According to r²SCAN+SOC, SnAu4Sc (space group P6/mmm, #191) has a mean atomic volume of 19.3 Å3/atom.
According to DFT (PBEsol), Al3CuRu2 (space group P4/mmm, #123) has a mean atomic volume of 13.1 Å3/atom.
At the DFT-LDA level, K2TeI4 (space group I4/mmm, #139) shows a mean atomic volume of 39.4 Å3/atom.
According to SCAN, InAgPdMg (space group F-43m, #216) has a mean atomic volume of 17.3 Å3/atom.